DFT results

With DFT-PBEsol, we obtain for the (100) facet of Ag5F3Br2 in C2/m (15.4 Å film) a γ_surf of 0.3 J m-2.
Calculations on SrNiCu2 in R-3m with PBEsol+DMFT yield a largest local d moment surviving at long times in the paramagnet of 0.114 Bohr magnetons, a largest unscreened (instantaneous) d-shell local moment of 0.941 Bohr magnetons and a QP mass enhancement of 1.298.
With SevenNet-0 (machine-learned potential), we obtain for Lu substituting for Hf (4-fold site) in Hf3Si2 in P4/mbm (1 in 24) an energy of substitution of 0.3 eV.
Calculations on the (100) facet of Ta8Zn in I4/mmm (9.6 Å film) with DFT-HSE06 (remark: doubtful: it includes the strain energy of another functional's geometry) yield a γ_surf of 3.0 J m-2.
With DFT-HSE06, we obtain for a neutral silicon monovacancy in a sheet of Hf2SiAsTe2 (54-atom cell) (remark: doubtful) an electronic density of states near the Fermi level (within about 0.4 eV) of 0.188 states/eV per atom.
Calculations on indium substituting for gallium (site 2 of 2) in D022 HfGa3 in I4/mmm (1 in 27) with DFT (LDA) yield an electronic density of states near the Fermi level (within about 0.4 eV) of 0.280 states/eV per atom.
With DFT-HSE06, we obtain for hafnium substituting for zirconium (next to 3 Si and 4 Zn) in Zr2ZnSi in C2 (1 in 14) an energy of substitution of 0.2 eV.
Calculations on W2AlInO8 in P-3m1 with DFT-PBEsol yield an electron effective mass of 1.77 m_e.
Calculations on gallium substituting for indium (site 1 of 2) in BaIn2O4 in P21/m (1 in 8) with DFT-r2SCAN yield an a-axis length of 6.314 Å, a lattice parameter b of 4.334 Å, a unit cell dimension c of 8.037 Å, a doped-site bond distance d_avg, averaged over the 6 nearest neighbours of 2.076 Å and a change in average atomic volume of -1.990 %.
With DFT-HSE06, we obtain for silver substituting for zinc in Cu2ZnGeTe4 in I-4 (1 in 5) (remark: doubtful: it includes the strain energy of another functional's geometry) an energy of substitution of 1.2 eV.
With PBEsol+DMFT, we obtain for dittmarite-type KH2MnPO5 (remark: not the ground state) a largest local d moment surviving at long times in the paramagnet of 4.870 Bohr magnetons and a largest unscreened (instantaneous) d-shell local moment of 4.883 Bohr magnetons.
Calculations on the (101) facet of Ti5Zn4Al in P4/mmm (8.3 Å film) with PET-OMat-S (machine-learned potential) yield a γ_surf of 1.8 J m-2.
Calculations on a 2D form of ScSbSe2Te in Cm (1 layer) with r2SCAN+rVV10 yield an electron effective mass of 0.35 m_e.
With r2SCAN+rVV10, we obtain for SrB2C2 in I4/mcm an average volume per atom of 12 Å³/atom.
Calculations on neutral interstitial bismuth in CsMnBiCl6 in P312 (27-atom cell) with PBEsol+DMFT yield a largest local d moment surviving at long times in the paramagnet of 4.853 Bohr magnetons and a largest unscreened (instantaneous) d-shell local moment of 4.867 Bohr magnetons.
Calculations on the (11-20) surface of TaNbC2 in R3m (9.3 Å film) with DFT-PBEsol yield a work function Φ of 4.0 eV.
Calculations on the (11-20) surface of SrCaAu2Sn2 in P-3m1 (9.6 Å film) with optB86b-vdW yield a work function Φ of 4.0 eV.
With DFT-r2SCAN, we obtain for the (110) facet of TiRuCoAl in F-43m (4.2 Å film) a work function Φ of 4.6 eV.
With DFT-PBEsol, we obtain for Ba2Ag2Cu2Se3S in Cm (remark: doubtful) an electron effective mass of 0.46 m_e.
Calculations on O substituting for Se (site 3 of 3) in MgCu2SiSe4 in Pmn21 (1 in 16) with DFT-PBEsol yield an energy of substitution of -1.9 eV.
Calculations on lanthanum substituting for barium in BaI2O6 in C2/c (1 in 4) with r2SCAN+D4 yield a calculated largest spacing between adjacent energy levels near the Fermi level of 3.652 eV and a calculated energy separation between the highest filled and lowest empty states of 0.000 eV.
Calculations on a 2D form of TaWS4 in Pmmn (2 layers) with rev-vdW-DF2 yield a work function Φ of 6.1 eV.
With DFT-HSE06, we obtain for the (010) surface of In2MnZr2Se6 in C2/m (11.3 Å film) a largest local spin magnetic moment μ_spin of 4.463 Bohr magnetons.
Calculations on the (001) facet of YZn2Ge2 in Cmcm (7.9 Å film) with DFT-r2SCAN yield an average nearest-neighbor distance of 2.603 Å, a height difference between the highest and lowest nuclei in the film of 6.259 Å and a minimum interatomic distance of 2.439 Å.
Calculations on Zr3Co4Ge4 in Immm with DFT-r2SCAN yield an average volume per atom of 15 Å³/atom.
Calculations on hafnium substituting for scandium in Sc2IrAl in Fm-3m (1 in 16) with DFT-HSE06 yield an energy of substitution of 0.4 eV.
Calculations on HfTa2Ge2 in P4/mbm with optB88-vdW yield an electronic density of states near the Fermi level (within about 0.2 eV) of 0.253 states/eV per atom.
With DFT-r2SCAN, we obtain for indium substituting for tin in Mn4SnSb3 in P-6m2 (1 in 4) an electronic density of states near the Fermi level (within about 0.4 eV) of 0.426 states/eV per atom, a degree of spin polarisation around EF of 4.62 %, a net μ_spin per cell of 57.69 Bohr magnetons and a largest local spin magnetic moment μ_spin of 3.986 Bohr magnetons.
With DFT (LDA), we obtain for the (010) surface of V5Co in Cmmm (18.3 Å film) an electronic density of states near the Fermi level (within about 0.2 eV) of 1.233 states/eV per atom.
Calculations on a (001)-cut slab of CrAl2 (about 12 Å thick) with DFT-r2SCAN yield a net magnetic moment μ of 1.1 μB per atom.
With DFT-r2SCAN, we obtain for Ti2Fe2Co7Au in Pm (far pair) (remark: doubtful) a closest separation of the Au atom pair of 4.647 Å.
With r2SCAN+SOC, we obtain for the (001) facet of Li3Ba2NbN4 in C2/c (4.8 Å film) an ionisation energy of 2.5 eV.